{"formula": "Mg₂RuPt₉", "sg": "P4/mmm, no. 123", "case": "substitutional Co on the Ru site (Co_Ru), 1-in-4 replacement", "xc": "r2SCAN", "remark": "doubtful: the cells may be in different spin or electronic states, so their differences needn't come from the stated change", "ΔE_sub [eV]": -1.41}
{"formula": "ScCo₄Sb₂", "sg": "P4₂/mnm, no. 136", "xc": "PBEsol", "volume [Å^3/atom]": 14.8}